formula & system & method & remark & log10 uptake rate on Mo(110) minus log10 uptake rate on Ta$_{2}$O$_{5}$ at 150 °C & log10 uptake rate on Mo(110) minus log10 uptake rate on Ta$_{2}$O$_{5}$ at 250 °C & log10 uptake rate on Mo(110) minus log10 uptake rate on Ta$_{2}$O$_{5}$ at 350 °C \\
\hline
clean Mo(110) vs. amorphous Ta$_{2}$O$_{5}$ with 4.7 OH/nm² & initial uptake of bis(tert-butylimido)bis(dimethylamido)molybdenum with no inhibitor, precursor pressure of 10 Pa & transition-state theory on optB88-vdW//r²SCAN+rVV10 (no better than guessing on published processes) & r2SCAN+rVV10 missed its lab check on sticking probabilities; first steps on ideal surfaces, not a film's selectivity; one patch of a glass that a learned potential made; the slab has a lower form; this approach missed its lab check on selectivity; uptake on Mo(110) may be too high; uptake on Ta2O5 may be too high & 0.0 & 0.0 & 0.0 \\